DFT results

Crystal	System	Theory	Shortest Mg–Rh interatomic distance involving the solute [angstrom]	Shortest Mg–Al interatomic distance involving the solute [angstrom]	Voronoi polyhedral volume of the Mg solute atom [Å³]
Rh-site Mg at the [1-10] symmetric tilt Σ3 (111) grain boundary in CsCl-type RhAl	most favorable segregation site, 1 solute per 0.61 nm²	r2SCAN	2.59	2.68	15.6